Computed values

compound & space group & system & theory & result \\
\hline
Y2ScInN4 & C2/m & neutral vacant Sc site (Va_Sc) (site 1 of 2), periodic cell with 32 atoms & HISS & calculated widest band gap in the vicinity of the Fermi level 0.466 eV; calculated HOMO-LUMO energy gap ΔEHL 0.000 eV; total spin moment per cell 3 μB; maximum local spin moment 0.511 μB \\
CaAsSe3 & P1 & substitutional Sr on the Ca site (Sr_Ca) (next to 7 Se), Sr doping level: 25% & MS-B86bl & calculated widest band gap in the vicinity of the Fermi level 1.416 eV; calculated HOMO-LUMO energy gap ΔEHL 1.416 eV \\